Calculated properties

When the reaction O-H* + HfCp2Cl2 → O-Hf(C5H5)Cl2* + CpH (HfCp2Cl2 = dichlorobis(cyclopentadienyl)hafnium) at a full inhibitor layer of (dimethylamino)trimethylsilane (bound by SiMe3(NMe2) + H* → SiC3H9* + C2H7N; 2.8 per nm²), less one molecule per cell, on amorphous SiO2 with 4.1 OH/nm² (A = 1.45 nm² per cell) is calculated with rev-vdW-DF2//r2SCAN+rVV10 (remark: not checked against measurements; one patch of a glass that a learned potential made; the slab has a lower form), the ETS relative to the separated reactants is 1.37 eV, the barrier height measured from the adsorbed state is 2.13 eV, the ΔE‡ shift of the TS level by the inhibitor (inhibited − uninhibited, best site on each) is 1.16 eV, the ΔEr for forming the adsorbed products from the non-interacting reactants is 0.27 eV and the E(separated products) − E(separated reactants) is 0.14 eV.
We ran r2SCAN+rVV10 on the reaction Hf(OiPr)4 → C12H27HfO4* + H* (by C-H scission; Hf(OiPr)4 = tetraisopropoxohafnium) at a full inhibitor layer of (dimethylamino)trimethylsilane (bound by SiMe3(NMe2) → SiC5H14N* + ½ H2; 1.9 per nm²), less one molecule per cell, on pristine Ru(0001) (A = 1.57 nm² per cell) (remark: not checked against measurements) and found that its ETS relative to the separated reactants is -1.39 eV, its barrier height measured from the adsorbed state is 0.89 eV, its ΔE‡ shift of the TS level by the inhibitor (inhibited − uninhibited, best site on each) is 1.41 eV and its ΔEr for forming the adsorbed products from the non-interacting reactants is -2.22 eV.
When the reaction Si-CH3 + HF → Si-F + CH4 of one molecule with one Si-CH3 bond in OSG (SiCOH) with two methyl groups per three Si atoms (modeled as Si27C18O45H54) (for one representative 1.83 Å Si–C bond, attacked Si coordinated by 3 O and 1 C, leaving C by 3 H and 1 Si, at 110°, 110° and 113° to the breaking bond) is calculated with rev-vdW-DF2 on r2SCAN+rVV10 geometries (remark: barely checked against measurements; the glass is a bond-switching model; probably about 0.2 eV too low, to judge by coupled cluster on molecules), the ETS (vs. free gas + empty glass) is 1.38 eV and the activation energy relative to the molecule's lowest-energy state next to the bond is 1.83 eV.
We ran r2SCAN+rVV10 on the reaction HfCp(NMe2)3 → Hf(C5H5)(NMe2)2* + NMe2* (HfCp(NMe2)3 = (cyclopentadienyl)tris(dimethylamido)hafnium) at a full inhibitor layer of pyridine (bound by pyridine → C5H4N* + ½ H2; 4.7 per nm²) on pristine Cu(111) (A = 1.48 nm² per cell) (remark: not checked against measurements; a surface atom is drawn up, over an unknown barrier; from a constrained structure, not a true saddle) and found that its ETS relative to the separated reactants is 3.18 eV, its barrier height measured from the adsorbed state is 3.83 eV and its ΔE‡ shift of the TS level by the inhibitor (inhibited − uninhibited, best site on each) is 3.95 eV.